DFT results

initially clean Ge(100)-p(2×2) with buckled dimers after adsorption of 3.1 H atoms per nm², reaction 1/2 H2(g) → H(surface), 1.28 nm² slab cell; r2SCAN+rVV10 (remark: this method missed its lab check on metals); average reaction energy from zero to this coverage: -0.62 eV; mean reaction energy between 1.6 nm⁻² and this coverage: -0.62 eV
(Ba + Ta)-doped rutile TiO₂ (16-f.u. cell, Ti sites substituted with 1 Ba and 2 Ta), lowest-energy configuration found, zero stress, space group P1; r2SCAN+rVV10 (remark: not checked against measurements; the rutile cell is partly reconstructed; the rutile cell can't hold a distortion that may lower it); greatest distance of any O atom from its ideal site: 0.61 angstrom
amorphous InGaZnO₄ quenched at 270 K/ps, 10 O atoms (those within 4 Å of the defect) at interstitial H (charge -1; as H on metal; nearest metals Zn at 1.6 Å, In at 1.9 Å, Zn at 2.9 Å, In at 3.1 Å and Ga at 3.2 Å); r2SCAN meta-GGA (remark: not checked against measurements; a learned potential made the glass; usually not the lowest form at this charge; without the cell's charged background, about 0.2 eV higher per unit of positive charge); average O 1s XPS binding-energy shift (initial-state approximation, referenced to the same atoms without the defect): -0.11 eV
AlMe2Cl adsorbed on bare α-quartz SiO2(0001), closed by siloxane bridges, coverage 0.70 per nm², intact; ωB97M-V//r2SCAN+rVV10 (remark: not checked against measurements; counts from the monomer, though the vapour can be largely dimers); adsorption energy E_ads (negative = exothermic): -0.65 eV
amorphous multicomponent oxide with In, Ga and Zn cations in a mole ratio of 3:1:1, In atom (bonded to 5 O and 1 H; to 6 O without the defect; 1.91 Å from the defect) at an O vacancy holding one H (charge -1; as H on metal; the missing O was bonded to 2 In and 1 Zn; nearest metals In at 1.6 Å, In at 2.1 Å, In at 2.2 Å, Zn at 2.6 Å and Zn at 3.1 Å); r2SCAN meta-GGA (remark: not checked against measurements; a learned potential made the glass; it may ionize in a larger cell; metals trap two of the electrons, and in HSE06 such forms are almost never as stable as charge +1; without the cell's charged background, about 0.2 eV higher per unit of positive charge; with the core hole its sign may differ); initial-state In 1s core-level binding energy shift relative to the In average in the defect-free film: 0.24 eV; change in the atom's initial-state In 1s binding energy on introducing the defect: 0.31 eV
otherwise H-covered Si(001)-2×1, with its top three layers of Ge, reaction Cl* + H* → HCl(g) (recombinative desorption; both atoms leave one Ge atom) with both atoms from the first of two neighbouring top atoms that aren't dimerised (GeH-Cl and GeH-H), 2.36 nm² cell; ωB97M-V//r2SCAN+rVV10 (remark: r2SCAN+rVV10 missed its lab check on barriers); activation energy Ea: 2.14 eV; reverse barrier from the adsorbed products: 0.77 eV
AlH(N(CH3)2)2 adsorbed on Al-terminated θ-CuAl2(001); detailed balance with unit sticking on r2SCAN+rVV10//rev-vdW-DF2 (remark: the same calculation in rev-vdW-DF2 missed its lab check on binding energies); desorption rate constant at 200 °C, log10(k/s⁻¹): -10.7; desorption rate constant at 300 °C, log10(k/s⁻¹): -5.4; desorption rate constant at 400 °C, log10(k/s⁻¹): -1.7
NH₂/NH-terminated amorphous Si₃N₄ (4.3 NH₂/nm², 4.3 NH/nm²), reaction NH2* + benzaldehyde → N=C7H6* + H2O, 1.16 nm² periodic slab, gas held at 10 Pa; transition-state theory on optB88-vdW//r2SCAN+rVV10 (remark: r2SCAN+rVV10 missed its lab check on sticking probabilities; its edge-sharing tetrahedra may be unusually reactive; one patch of a glass that a learned potential made; the saddle may be that of another motion; the slab has a lower form; with estimated vibrations); log10 of the site-normalised net rate (s⁻¹) at 150 °C, parallel reactions not considered: -12.5; log10 of the site-normalised net rate (s⁻¹) at 250 °C, parallel reactions not considered: -10.7; log10 of the site-normalised net rate (s⁻¹) at 350 °C, parallel reactions not considered: -9.5; log10 of the site-normalised net rate (s⁻¹) at 450 °C, parallel reactions not considered: -8.6
the gas-phase dissociative ionization e⁻ + Ti(NH2)(NMe2)2 → Ti(NH2)(NMe2) + NMe2⁺ + 2 e⁻; B2GP-PLYP-D3(BJ)//ωB97X-D3(BJ) (remark: not checked against measurements; a structure keeps a stray imaginary mode; a ground state's spin is unsure; the ion is taken intact, though it has a lower isomer); reaction threshold energy from thermochemistry at 0 K: 12.46 eV
diamond cubic Si (Fd-3m), Al on Si's site next to a vacancy of Si, charge -2, spin 1/2, about C2h symmetry, nucleus: Si with 3 Si at 2.35 to 2.41 Å and 1 Al at 2.74 Å, with the most spin, mean of 4 alike; HSE06 hybrid DFT (remark: the isotropic part lacks core polarization); ²⁹Si principal hyperfine coupling constant (smallest in magnitude): -138 MHz; intermediate-magnitude principal value of the ²⁹Si hyperfine tensor: -140 MHz; ²⁹Si HF tensor principal value Aii (largest in magnitude): -187 MHz
gas-phase ion-pair formation e⁻ + BH(NEt2) → BH⁻ + NEt2⁺ (rearranged) + e⁻; r2SCAN-D4//ωB97X-D3(BJ) (remark: not checked against measurements); reaction threshold energy from thermochemistry at 0 K: 9.62 eV
non-crystalline Ta₂O₅ with 4.7 surface OH groups per square nanometer, reaction O-H* + Ru(tmm)(CO)3 → O-Ru(CO)3(tmm·H)* (Ru(tmm)(CO)3 = tricarbonyl(trimethylenemethane)ruthenium) at a full inhibitor layer of (dimethylamino)trimethylsilane (bound by SiMe3(NMe2) + H* → SiC3H9* + C2H7N; 3.9 per nm²), less one molecule per cell,, 1.27 nm² periodic slab, gas held at 10 Pa; transition-state theory on ωB97M-V//r2SCAN+rVV10 (remark: not checked against measurements; one patch of a glass that a learned potential made; the product can fall back, so it assumes a further step that takes 1 s; the slab has a lower form; with estimated vibrations); log10 of the site-normalised net rate (s⁻¹) at 150 °C, parallel reactions not considered: -18.7; log10 of the site-normalised net rate (s⁻¹) at 250 °C, parallel reactions not considered: -17.8; log10 of the site-normalised net rate (s⁻¹) at 350 °C, parallel reactions not considered: -17.2